First-principles data

Ba₅SeS₃Te [No. 44] by r2SCAN meta-GGA => energy of mixing from Ba5Se4Te and Ba5S4Te in the Immm structure 6.068 meV/atom